Calculated properties

Task: estimate the DD-PBE0 on HSE06 geometries result for a substitutional nickel impurity at the zirconium site in baddeleyite (zirconium(IV) oxide) (charge +2, spin 1, about C1 symmetry, nucleus: O with 3 Zr at 2.03 to 2.21 Å, 2.79 Å from the atom with the most spin) (remark: a lower, rearranged state exists; the sign means little, as η is near 1).
Answer: ¹⁷O quadrupole coupling constant -1.18 MHz

Q: What does r2SCAN on HSE06 geometries give for the silicon–silicon complex (Si_Hf–Si_Hf) in HfSiO₄ (hafnium(IV) silicate) [I4₁/amd, tetragonal] (charge +3, spin 3/2, about C1 symmetry, nucleus: O with 1 Si at 1.71 Å and 1 Hf at 2.33 Å, 3.05 Å from the atom with the most spin)?
A: The ¹⁷O quadrupole coupling constant is -12.5 MHz and the integrated spin magnetization in the atom's Voronoi volume is 0.806 electrons.

Task: estimate the r2SCAN on HSE06 geometries result for the yttrium–yttrium complex (Y_Al–Y_Al) in α-aluminum(III) oxide [R3̄c, rhombohedral] (charge +1, spin 1/2, about C1 symmetry, nucleus: O with 3 Al at 1.88 to 2.01 Å and 1 Y at 2.51 Å, with the most spin).
Answer: ¹⁷O quadrupole coupling constant -8.06 MHz and integrated spin magnetization in the atom's Voronoi volume 0.515 electrons

Q: What does r2SCAN on HSE06 geometries give for N on O's site next to W on Hf's site in HfZrO4 [Pc] (polar orthorhombic phase, Hf and Zr in alternate (001) planes, charge 0, spin 1/2, on the O site with 2 Hf and 1 Zr at a mean 2.11 Å, about C1 symmetry, nucleus: O with 1 W at 1.99 Å and 2 Zr at 2.06 to 2.20 Å, 1.99 Å from the atom with the most spin)?
A: The ¹⁷O quadrupole coupling constant is -3.15 MHz and the integrated spin magnetization in the atom's Voronoi volume is 0.055 electrons.

Q: What does r2SCAN on HSE06 geometries give for a substitutional silver impurity at the hafnium site in monoclinic hafnium(IV) oxide [P2₁/c, monoclinic] (charge +2, spin 1/2, about C1 symmetry, nucleus: O with 3 Hf at 2.15 to 2.21 Å, with the most spin)?
A: The ¹⁷O quadrupole coupling constant is -10.8 MHz and the integrated spin magnetization in the atom's Voronoi volume is 0.677 electrons.

Q: What does r2SCAN on HSE06 geometries give for a substitutional lithium impurity at the gallium site in beta-gallium sesquioxide [C2/m, monoclinic] (charge +1, spin 3/2, on the Ga site with 4 O at a mean 1.84 Å, about Cs symmetry, nucleus: O with 2 Ga at 1.89 to 2.01 Å and 1 Li at 1.92 Å, 2.98 Å from the atom with the most spin, mean of 2 alike) (remark: the ground state is unsure)?
A: The ¹⁷O quadrupole coupling constant is -10.6 MHz and the integrated spin magnetization in the atom's Voronoi volume is 0.744 electrons.

Task: estimate the r2SCAN on HSE06 geometries result for a substitutional iron impurity at the germanium site in tetragonal germanium(IV) oxide (charge 0, spin 1, about D2h symmetry, nucleus: O with 1 Fe at 1.87 Å and 2 Ge at 1.87 to 1.91 Å, 1.87 Å from the atom with the most spin, mean of 4 alike).
Answer: ¹⁷O quadrupole coupling constant 7.07 MHz and integrated spin magnetization in the atom's Voronoi volume 0.039 electrons

Task: estimate the r2SCAN on HSE06 geometries result for a substitutional sulfur impurity at the oxygen site in MgO (magnesium monoxide) (charge +3, spin 1/2, about C1 symmetry, nucleus: O with 1 S at 1.69 Å and 4 Mg at 2.08 to 2.30 Å, 1.69 Å from the atom with the most spin) (remark: this charge is never the stable one).
Answer: ¹⁷O quadrupole coupling constant -13.3 MHz and integrated spin magnetization in the atom's Voronoi volume 0.015 electrons